DFT results

When the (110) surface of NbV2Mo in P4/mmm (thickness t = 6.5 Å) is calculated with r2SCAN meta-GGA, the work function Φ is 4.69 eV.
In the lab, W (Im-3m) shows a work function of 5.1 eV (single crystal, (110) face, relative to W foil reference taken as 4.55 eV). We ran GGA-PBEsol on the (110) surface of tungsten (W) in Pm-3n (thickness t = 11.6 Å) and found that its work function Φ is 4.75 eV.